Simulation summary

crystal & symmetry & theory & permittivity at 633 nm (ε1) & permittivity at 633 nm (ε2) \\
\hline
Rh4Ca3P4 & Immm & r2SCAN meta-GGA & -2.1 & 16 \\
PdNi8S8 & Fm-3m & r2SCAN meta-GGA & 0.38 & 14 \\
AlZnZrHf & I-4m2 & r2SCAN meta-GGA & -0.16 & 18 \\
ZnFeY2C & P4/mmm & r2SCAN meta-GGA & 7.9 & 19 \\
La2CdIn5 & I4/mmm & r2SCAN meta-GGA & -20 & 21 \\
TaHfTe4 & C2/m & r2SCAN+rVV10 & 2.9 & 6.3 \\
ScTiAl6 & P-6m2 & r2SCAN meta-GGA & 6.0 & 29 \\
Ni3LaGe2 & P63/mmc & r2SCAN meta-GGA & -0.81 & 15 \\
Ag2RhY & I4/mmm & r2SCAN meta-GGA & 3.6 & 23 \\
Ga12RhSc4 & Im-3m & r2SCAN meta-GGA & -2.5 & 20 \\
PdSc & Pnma & r2SCAN meta-GGA & -4.4 & 16 \\
InV2 & I4/mmm & r2SCAN meta-GGA & 16 & 27 \\
La2PtIn8 & P4/mmm & r2SCAN meta-GGA & -11 & 27 \\
GaAl2 & Fddd & r2SCAN meta-GGA & -62 & 25 \\
Sn3Se & Pmm2 & r2SCAN+rVV10 & -3.7 & 28 \\
In3Pd4Sr2Ge & P-4m2 & r2SCAN meta-GGA & -13 & 9.1 \\